Simulation summary

According to DD-RSH-CAM, S on O's site in cubic La2O3 (Ia-3) has a nearest-neighbor S-O distance (charge state +6) of 1.50 Å, a S displacement from the ideal lattice site, charge state +6 of 2.60 Å, a nearest-neighbor S-O distance (charge state +2) of 1.67 Å, a S displacement from the ideal lattice site, charge state +2 of 1.79 Å, a nearest-neighbor S-La distance (charge state 0) of 2.66 Å and a S displacement from the ideal lattice site, charge state 0 of 0.48 Å. At the r2SCAN meta-GGA level, interstitial bromine (Brᵢ) diffusion in cubic intermetallic OsAl (Pm-3m, no. 221) (rate-limiting transition state for 3D diffusion, Br with 3 Al and 2 Os neighbors) (remark: rough, from a coarse k-mesh) shows a relaxation volume of 29.7 Å^3.